Calculated properties

Compound	Symmetry	Case	Method	Remark	Formation enthalpy [eV per atom]
Li2Nb2FeRuPb2	P-4m2, no. 115	2/2 SL	hybrid DFT (HSE06)	-	0.1
ordered Ta0.5Nb0.5As0.5P0.5	Pm, no. 6	2/2 SL	DFT-PBEsol	-	-0.9
LaPtGe2	Cmcm, no. 63	-	DFT (r2SCAN)	-	-1.0
CoNiInSb	Pmn21	-	LAK	doubtful: it includes the strain energy of another functional's geometry	0.2
ordered HfV2As0.5P0.5	Amm2, no. 38	1/1 SL	r2SCAN-L	doubtful: it includes the strain energy of another functional's geometry	-0.6
Mg2Cd2Hg2S4TeSe	Cm, no. 8	2/2 SL	DFT (r2SCAN)	-	-0.8
Ti6GeSb	C2/m	2 + 2 superlattice	DFT-PBEsol	-	-0.4
TiSnSe2S2	Cm, no. 8	1/1 SL	DFT (LDA)	doubtful: it includes the strain energy of another functional's geometry	-0.8
KNaTe	P4/nmm, no. 129	-	PET-MAD-S 1.6 (machine-learned potential)	-	-1.2
ordered Hf0.5Zr0.5TiGe	P21/m, no. 11	2/2 SL	PET-OMAD-S (machine-learned potential)	-	-0.8
SnMgSeTe	P63mc, no. 186	-	DFT (r2SCAN)	-	-0.7
ordered Ni3Si0.5Ge0.5	R-3m, no. 166	2/2 SL	MACE-MPA-0 (machine-learned potential)	-	-0.4
Mo3WS4Se4	Pm	-	r2SCAN+rVV10	doubtful: it includes the strain energy of another functional's geometry	-0.9
LaAgO3	Ama2, no. 40	-	rSCAN	doubtful: it includes the strain energy of another functional's geometry	-2.1
CoAlSi	P4/nmm, no. 129	-	SOGGA11	-	-0.5
ordered InBr0.5Cl0.5	P4/mmm, no. 123	1/1 SL	RPA@r2SCAN	doubtful: it includes the strain energy of another functional's geometry	-0.9